N-on-O substitutional defect near the amorphous Al2O3/amorphous InGaZnO4 heterointerface, 1.8 Å into the amorphous InGaZnO4 from interface 2, at a site bonded to 2 In + 2 Zn; hybrid DFT (HSE06) (remark: one site in one model; includes a wider rearrangement of the stack; not converged with the cell's size; an unsure charge correction; this method missed its lab check); effective correlation energy U (charge +4): 0.80 eV; effective correlation energy U (charge +3): 0.50 eV; effective correlation energy U (charge +2): -1.66 eV
C vacancy near the interface of SiO2 on the polar faces of 4H-SiC (model 3), 0.7 Å into the 4H-SiC from interface 2, the C face, (000-1), of 4H-SiC against SiO2, at a site bonded to 4 Si; DFT (r2SCAN) (remark: one site in one model; the defect moves or rebonds away from this site; includes a wider rearrangement of the stack; not converged with the cell's size; the same calculation in HSE06 missed its lab check); effective correlation energy U (charge +1): -3.55 eV
N on O's site in amorphous In-Ga-Zn oxide (In:Ga:Zn = 2:3:1), at an O site originally bonded to Ga at 1.81 Å, Ga at 1.87 Å, In at 2.25 Å; hybrid DFT (HSE06) (remark: a learned potential made the glass; not checked against measurements, and a related check on crystals missed; a single hole may be bound too weakly; one site in one model); effective correlation energy U: -0.76 eV
N-doped amorphous Ga-Zn-O (one N_O, Ga:Zn = 5:1), at an O site originally bonded to Ga at 1.84 Å, Ga at 1.86 Å, Ga at 2.01 Å; hybrid DFT (HSE06) (remark: a learned potential made the glass; not checked against measurements, and a related check on crystals missed; a single hole may be bound too weakly; one site in one model; may include the glass's own relaxation; includes a lasting rearrangement of the glass); effective correlation energy U: 0.77 eV
an O vacancy near the interface of amorphous SiO2 on β-Ga2O3(010), 0.9 Å into the β-Ga2O3 from interface 1, at a site bonded to 3 Ga; HISS (remark: one site in one model; the same calculation in HSE06 missed its lab check); effective correlation energy U (charge +1): -0.48 eV
Sc on Hf's site near the interface of monoclinic HfO2(001) on amorphous SiO2, 1.1 Å into the monoclinic HfO2 from interface 2, at a site bonded to 7 O; hybrid DFT (HSE06) (remark: one site in one model; involves a charge at which the stack's own anions bond to each other; this method missed its lab check); effective correlation energy U (charge 0): 0.00 eV
a-Al2O3/a-Si3N4 interface with a nearby nitrogen vacancy, 1.8 Å into the amorphous Si3N4 from interface 2, at a site bonded to 3 Si; hybrid DFT (HSE06) (remark: one site in one model; this method missed its lab check); effective correlation energy U (charge +2): -0.82 eV; effective correlation energy U (charge +1): 2.35 eV; effective correlation energy U (charge 0): 0.08 eV
near-interface V_Si at Al2O3/4H-SiC(0001), 3.3 Å into the 4H-SiC from interface 1, the Si face, (0001), of 4H-SiC against Al2O3, at a site bonded to 4 C; hybrid DFT (HSE06) (remark: one site in one model; this method missed its lab check); effective correlation energy U (charge -2): 0.50 eV; effective correlation energy U (charge -3): 0.54 eV
Zn on the Si site near the a-SiO2/a-InGaZnO4 heterointerface (interface model 2), 1.9 Å into the amorphous SiO2 from interface 2, at a site bonded to 4 O; TASK (remark: one site in one model; includes a wider rearrangement of the stack; involves a charge at which the stack's own anions bond to each other; not converged with the cell's size; the same calculation in HSE06 missed its lab check); effective correlation energy U (charge -1): 0.14 eV
interstitial N near the a-HfO2/a-InGaZn4O7 interface, 0.6 Å into the amorphous HfO2 from interface 2, bonded to 3 O at charge +5, bonded to 1 Hf + 1 In + 1 O + 1 Zn at charge -1; HISS (remark: one site in one model; includes a wider rearrangement of the stack; the defect moves or rebonds away from this site; not converged with the cell's size; the same calculation in HSE06 missed its lab check); effective correlation energy U (charge 0): 0.23 eV
N vacancy in the near-interface region of SiO2 on polar-face Al0.25Ga0.75N, 3.2 Å into the Al0.25Ga0.75N from interface 2, the N face, (000-1), of Al0.25Ga0.75N against SiO2, at a site bonded to 2 Al + 2 Ga; hybrid DFT (HSE06) (remark: one site in one model; includes a wider rearrangement of the stack; not converged with the cell's size; this method missed its lab check); effective correlation energy U (charge +2): 0.08 eV; effective correlation energy U (charge +1): 2.28 eV; effective correlation energy U (charge 0): 0.02 eV
interstitial C near the a-Al2O3/a-InGa3Zn2O8 interface, 0.8 Å into the amorphous InGa3Zn2O8 from interface 2, bonded to 1 Ga + 2 O at charge +2, bonded to 1 Ga + 1 In + 1 O at charge 0; TASK (remark: one site in one model; includes a wider rearrangement of the stack; the same calculation in HSE06 missed its lab check); effective correlation energy U (charge +1): -0.75 eV
Al2O3/Al0.25Ga0.75N(0001) interface with a nearby aluminum vacancy, 4.1 Å into the Al0.25Ga0.75N from interface 2, the N face, (000-1), of Al0.25Ga0.75N against Al2O3, at a site bonded to 4 N; hybrid DFT (HSE06) (remark: one site in one model; the defect moves or rebonds away from this site; a broken-symmetry spin state; this method missed its lab check); effective correlation energy U (charge +2): -0.05 eV; effective correlation energy U (charge +1): -0.16 eV
interstitial H near the interfaces of the HfO2/SiO2/Si(001) structure, 4.8 Å into the amorphous HfO2 from interface 2, the first interface of SiO2 with HfO2, bonded to 1 O at charge +1, bonded to 3 Hf at charge -1; TASK (remark: one site in one model; the H stays a proton, with its electrons on the stack's own atoms; the same calculation in HSE06 missed its lab check); effective correlation energy U (charge 0): -2.98 eV
near-interfacial O vacancy in the am-Al2O3/SnO(001) heterostructure, 7.6 Å into the SnO from interface 2, at a site bonded to 4 Sn; r²SCAN+rVV10 (remark: one site in one model; not converged with the cell's size; the same calculation in HSE06 missed its lab check); effective correlation energy U (charge +1): 0.21 eV
interstitial O near the a-HfO2/a-InGa3Zn2O8 interface, 1.0 Å into the amorphous InGa3Zn2O8 from interface 2, bonded to 1 Hf + 1 In + 2 O at charge +2, bonded to 2 Hf + 1 In at charge -2; DFT (r2SCAN) (remark: one site in one model; the defect moves or rebonds away from this site; not converged with the cell's size; the same calculation in HSE06 missed its lab check); effective correlation energy U (charge -1): -0.92 eV
interstitial H atom near the interface of an Al2O3 layer on Si(001), 0.8 Å into the Si from interface 1, the upper (001) face of Si against Al2O3, bonded to 1 O at charge +1, bonded to 1 Si at charge -1; DFT (r2SCAN) (remark: one site in one model; its rebonding leaves an atom further out short of a bond; its depth differs with its charge; the same calculation in HSE06 missed its lab check); effective correlation energy U (charge 0): -0.80 eV
near-interfacial O vacancy in the Al2O3/InP(001) heterostructure (In-terminated substrate), 5.8 Å into the amorphous Al2O3 from interface 1, the upper cation-terminated (001) face of InP against Al2O3, at a site bonded to 3 Al; TASK (remark: one site in one model; a nearby site is lower; a lower state of another sort isn't counted; not converged with the cell's size; a lower structure may be missing; the same calculation in HSE06 missed its lab check); effective correlation energy U (charge +1): -1.04 eV
interstitial H near the a-Y2O3/a-SiO2 interface, 1.3 Å into the amorphous SiO2 from interface 1, bonded to 1 O at charge +1, bonded to 1 Si at charge -1; TASK (remark: one site in one model; includes a wider rearrangement of the stack; not converged with the cell's size; the same calculation in HSE06 missed its lab check); effective correlation energy U (charge 0): -5.25 eV
O at an interstitial site in amorphous In-Zn oxide (In:Zn = 1:3 at. ratio), at a site where it rests at charge 0 as a peroxide ion, with O bonded to Zn at 1.98 Å, Zn at 2.04 Å, Zn at 2.42 Å, and O bonded to Zn at 1.98 Å, Zn at 2.04 Å; DD-PBE0 (remark: a learned potential made the glass; not checked against measurements, and a related check on crystals missed; a single hole may be bound too weakly; one site in one model; includes a lasting rearrangement of the glass); effective correlation energy U: -1.06 eV
H interstitial near the interface between HfO2/SiO2 and Si0.75Ge0.25(001) strained to Si, 0.1 Å into the Si0.75Ge0.25 from interface 1, the upper (001) face of Si0.75Ge0.25 against SiO2, bonded to 1 Ge + 1 Si at charge +1, bonded to 1 Si at charge -1; TASK (remark: one site in one model; the same calculation in HSE06 missed its lab check); effective correlation energy U (charge 0): 0.07 eV
interstitial H near the interface of Al2SiO5 on GaN(0001), 2.8 Å into the amorphous Al2SiO5 from interface 2, the N face, (000-1), of GaN against Al2SiO5, bonded to 1 O at charge +1, bonded to 1 Al at charge -1; TASK (remark: one site in one model; not converged with the cell's size; its depth differs with its charge; the same calculation in HSE06 missed its lab check); effective correlation energy U (charge 0): -3.05 eV
near-interface As vacancy at Al2O3 on As-terminated In0.5Ga0.5As(001), 1.1 Å into the In0.5Ga0.5As from interface 1, the upper As-terminated (001) face of In0.5Ga0.5As against Al2O3, at a site bonded to 1 Al + 1 Ga + 1 In; HISS (remark: one site in one model; not converged with the cell's size; the same calculation in HSE06 missed its lab check); effective correlation energy U (charge +2): -0.56 eV